Computed values

Within r2SCAN+rVV10, the band of the bend of NH bonded to Al and Si (one mode per cell) at the reacting site after the step N-H* + SiMe3(NMe2) → N-SiMe3* + HNMe2 on saturated AlN(10-10) with one Al–NH2 bond per topmost Al and one N–H bond per topmost N (A_cell = 0.9 nm²) (remark: not checked against measurements; the product may have lower forms) is found to have an absolute IR intensity A per cell (E-field perpendicular to the surface) of 46 km/mol. A Zn atom (bonded to 4 O; 3.29 Å from the defect) at an O vacancy (charge +2; the missing O was bonded to 4 In; nearest metals In at 2.2 Å, In at 2.4 Å, In at 2.5 Å, In at 2.8 Å and Zn at 3.3 Å) in In-Ga-Zn oxide (amorphous, 3:1:1 metal atomic ratio) was studied in LAK on r2SCAN geometries (remark: such values missed their lab check; a learned potential made the glass; includes a lasting rearrangement of the glass), where its ⁶⁷Zn quadrupolar coupling constant C_Q equals -13.3 MHz. SiH(CH3)3(a) → Si(CH3)3(a) + H(a) on the Mo(110) surface with a preadsorbed bromine density of 5.3 atoms/nm² (lateral cell area: 1.12 nm²) was studied in optB88-vdW//rev-vdW-DF2 (remark: the same calculation in rev-vdW-DF2 missed its lab check on clean surfaces' barriers; the layer rearranges into a higher form than its reference, and a lower one may exist; any barrier to entering the layer is left out), where its apparent activation barrier, referenced to the gas-phase reactant equals -0.30 eV. Ca substituting for Mo in 2H-MoSe2 was studied in HSE06, where its acceptor ionization energy (0/-) equals 0.25 eV, its E_CBM - E(0/-) equals 1.16 eV, its E(-/2-) - E_VBM equals 0.96 eV and its E_CBM - E(-/2-) equals 0.45 eV. A self-supporting film (orientation (110), thickness 0.78 nm) of cubic TaN (space group Fm-3m, cubic) (5-atomic-layer film with current flowing along [1-10] at 300 K) was studied in RPBE on rescaled r2SCAN geometries (remark: not checked against measurements), where its width-normalised Sharvin conductance G_Sh/W equals 7.07 G₀/nm, its Sharvin conductance per unit area equals 0.698 ×10¹⁵ S/m², its conductance per unit cross section relative to bulk in the ballistic limit equals 0.432, its conductivity relative to bulk at the same constant relaxation time equals 0.202 and its ratio of majority-spin to total ballistic conductance equals 55 %. Within r2SCAN+rVV10, the band of the Si-O stretch of O bonded to Hf and Si (mixed with the Hf-O stretch of O bonded to Hf and Si; bend of OH bonded to Si; one mode per cell) at the reacting site after the step Si-O-H* + HfCl4 → Si-O-HfCl3* + HCl (earlier: SiCl4 binds at O-H and loses Cl as HCl, then H2O replaces the grafted group's Cl with OH, releasing HCl (three times)) on α-cristobalite SiO2(101) surface with 4.9 single silanol groups per nm² (A_cell = 1.6 nm²) (remark: such values missed their lab check in r2SCAN+rVV10; the product may have lower forms) is found to have a harmonic wavenumber of 1028 cm-1 and a vibrational wavenumber in the harmonic approximation with hydrogen exchanged for deuterium of 1027 cm-1. wz-AlN:B,Gd with 4.17% B and 4.17% Gd as percentages of all cation sites (unstressed, one Al44B2Gd2N48 SQS, uniform polarity inversion across the flat-layer hexagonal state) was studied in r2SCAN+rVV10 (remark: not checked against measurements), where its polarisation switching barrier equals 273.7 meV per formula unit and its energy difference between the reversed and initial states at fixed dopant positions equals -7.2 meV per formula unit. Within r2SCAN+rVV10, the band of the bend of OH bonded to Hf (mixed with the bend of OH bonded to two Hf; Hf-O stretch of OH bonded to two Hf; the lower in wavenumber of 2 such; one mode per cell) on a-HfO2 (6.7 OH/nm²) (A_cell = 1.2 nm²) (remark: not checked against measurements; one small patch, and a learned potential made the glass) is found to have an absolute IR intensity A per cell (E-field perpendicular to the surface) of 9.6 km/mol. A pair made of Be substituting for In and Se substituting for P in InP (charge 0, C3v symmetry, local vibrational mode: the 2nd highest of 4) was studied in RPBE at r2SCAN's lattice (remark: may lie within the host's longitudinal optical band), where its harmonic wavenumber for a supercell of 64 lattice sites with single-k-point sampling equals 381 cm-1. Within ωB97M-V//r2SCAN+rVV10, the reaction Al(CH3)3(g) + H* → Al(CH3)2* + CH4(g) (exchange with a surface group; the two bonds swap partners) at a surface Si atom on H-covered 3C-SiC(001) 2×1 surface (lateral cell area of 1.52 nm²) (remark: not checked against measurements) is found to have a surface reaction barrier from the adsorbed reactant, E_act of 1.64 eV, a transition-state energy relative to the separated reactants of 1.08 eV, an E_a,rev (from adsorbed products) of 1.76 eV and an overall energy barrier including desorption (largest rise from any state to a later one) of 1.64 eV. 1,3-cyclohexadiene on CO-precovered Ir(111), 5.8 CO per nm² (1.03 nm² cell, chd: 1,3-cyclohexadiene) was studied in rev-vdW-DF2 (remark: the layer rearranges into a higher form than its reference, and a lower one may exist), where its shortest C-Ir distance (adsorbate C, surface Ir) equals 2.16 Å and its maximum C–C bond distance in the adsorbate equals 1.53 Å. An N atom (bonded to 2 C and Ta, and to Si of the surface; one of 2 alike) of intact adsorbed Ta(NtBu)(NEt2)3 on clean Si(100)-p(2×2) with buckled dimers (surface coverage 0.42 nm⁻²) was studied in r2SCAN ΔSCF on r2SCAN+rVV10 geometries (remark: not checked against measurements; at best metastable, as a reacted form is lower), where its N 1s CLS vs. N bonded to 2 C and Ta in the free Ta(NtBu)(NEt2)3 molecule equals 1.27 eV, its initial-state part of the N 1s shift (relative to N bonded to 2 C and Ta in gaseous Ta(NtBu)(NEt2)3) equals 2.82 eV and its final-state (screening) part of the N 1s shift (relative to N bonded to 2 C and Ta in gaseous Ta(NtBu)(NEt2)3) equals -1.55 eV. Within ωB97M-V/SMD//B3LYP-D4, the wet-etch step in which aqueous F⁻ with NH4⁺ cleaves the Si-Si bond of SiHF2-SiH3 (cluster model of Si) (3 additional explicit water molecules, 1 M preassociated etchant, associative pathway) (remark: this method missed its lab check) is found to have a ΔE_el(separated reactants → reactant complex) of -32.4 kJ mol⁻¹, an electronic energy of the first transition state relative to the separated reactants (Si-F forms and Si-O forms) of -11.1 kJ/mol, a ΔE_elec of the first intermediate (adduct) vs. separated reactants of -50.2 kJ mol⁻¹, an electronic energy of TS2 (Si–Si bond cleavage) relative to separated reactants of -10.5 kJ mol⁻¹, an electronic energy of the post-cleavage intermediate Int2 (new ligand on the central atom) relative to the separated-reactant asymptote of -18.9 kJ mol⁻¹ and a ΔE_elec of the third TS (2 H transfers) relative to the isolated reactants of -13.1 kJ mol⁻¹. Within DD-PBE0 on HSE06 geometries, a pair made of Al substituting for Zr and La substituting for Zr in monoclinic ZrO2 (space group P2_1/c, monoclinic) (charge -1, spin 1/2, about C1 symmetry, nucleus: Zr with 7 O at 2.02 to 2.34 Å, 3.62 Å from the atom with the most spin) (remark: this charge is never the stable one; the isotropic part is numerically unsure by about 3 MHz; the isotropic part lacks core polarization) is found to have an isotropic component of the ⁹¹Zr hyperfine tensor of 3.53 MHz. Re substituting for Ga in monoclinic ordered Ga0.125Al0.875N (space group Cm, monoclinic) (alloy with an ordered atomic arrangement) was studied in r2SCAN with HSE06 band edges (remark: spin-orbit coupling matters here, and is left out; less sure for a partly filled d or f shell; a charge may not be stable; an unsure finite-size correction; the host's gap may be too narrow), where its E(4+/3+) - E_VBM equals 0.12 eV and its E_CBM - E(4+/3+) equals 5.10 eV. Within r2SCAN+rVV10, N adsorbed on clean Nb(110), coverage 4.3 nm⁻² (A = 0.92 nm² per surface cell) (remark: from a provisional projection) is found to have an ICOHP_avg,before of retained Nb–Nb back bonds for surface Nb that ends up bonded to 1 added N of -1.94 eV and an average back-bond ICOHP to Nb after surface modification (unbroken bonds, surface Nb with 1 added N) of -1.72 eV. the oxygen-vacancy–fluorine complex near the interface of m-HfO2(001) grown on a-SiO2 (at a depth of 0.8 Å in monoclinic HfO2 from interface 2) was studied in HSE06 (remark: one site in one model; not checked against measurements), where its energy released on binding a free F atom, with the defect in charge state +1 both before and after equals 7.14 eV and its energy released on binding a free F atom, with the defect in charge state 0 both before and after equals 6.21 eV. Within r2SCAN, Ag substituting for Ga in GaP (spin magnetic moments of 2 and 1 μB in charge states 0 and -1, respectively) (remark: the spin is unsure; such values missed their lab check) is found to have an emission FWHM at 0 K for electron capture in charge state 0 of 0.11 eV and a photoluminescence linewidth at 0 K for recombination of a valence-band hole with the defect in charge state -1 of 0.11 eV. Within PBEsol, B1-phase AlN with Be occupying 8.33% and Hf occupying 8.33% of cation sites (cell and ions relaxed to zero stress, single Al40Be4Hf4N48 SQS cell) (remark: not checked against measurements) is found to have a lattice parameter a of 4.096 Å. Within r2SCAN+rVV10//rev-vdW-DF2, the reaction AlClI2* → AlI2* + Cl* on Al-terminated D023-ZrAl3(110) (remark: this method puts whole depositions too far uphill) is found to have a ΔE of reaction with adsorbates at infinite separation of -0.06 eV. Within HSE06 (relaxed in HSE06), one Cl atom replacing one O atom in a-InGaZnO4 cooled at a rate of 270 K ps⁻¹ (at an O site with original Zn–O bonds of 1.87 and 1.98 Å and In–O bonds of 2.08 and 2.22 Å) (remark: a learned potential made the glass; not checked against measurements; one site in one model; includes a lasting rearrangement of the glass) is found to have a Fermi level, counted upwards from the conduction band minimum, at which the ion takes two electrons and parts into a neutral O vacancy and a distant ion (charge +1) of 0.50 eV. Within rev-vdW-DF2, adsorbed SiH3SiH2SiH2 on the mixed Ru/Si-terminated (110) surface of CsCl-type RuSi with a precoverage of 7.2 Cl atoms per nm² (lateral cell area: 0.97 nm²) (remark: the surface itself rearranges; the layer rearranges into a higher form than its reference, and a lower one may exist) is found to have a net charge of the adsorbed species by Bader analysis of 0.48 e, a change in work function due to adsorption of -0.48 eV and a highest harmonic wavenumber of the adsorbate of 2149 cm-1. Si at the Σ3 (111)[1-10] symmetric tilt grain boundary in bcc W (interstitial, 2.87 solute atoms per nm²) was studied in PBEsol + Landauer transport (remark: the same calculation in r2SCAN missed its lab check on pure metals' clean boundaries; may not be converged), where its solute contribution to the specific grain boundary resistance equals -0.12 fΩ m², its Sharvin-corrected specific resistance equals 1.30 fΩ m², its mean probability of electron backscattering at the interface equals 54.7 % and its Landauer G/A equals 0.4217 ×10¹⁵ S/m². Within LAK with a full core hole on r2SCAN geometries, an O atom (neighbours Ga at 1.83 Å (which has 5 O), Ga at 1.84 Å (4 O), Zn at 2.01 Å (5 O)) in amorphous oxide of Ga and Zn in the atomic ratio 5:1 (pristine structure from quench run 8, 1 eV line broadening, absolute energy scale set by the measured peak of ZnO) (remark: not checked against measurements; a learned potential made the glass) is found to have an O K-edge σ_abs at peak 1 of 3 of 0.90 Mb, an oxygen K-edge photoabsorption cross section at peak 2 of 3 of 0.95 Mb and an absolute height of the 3rd of 3 oxygen K-edge absorption peaks of 0.34 Mb.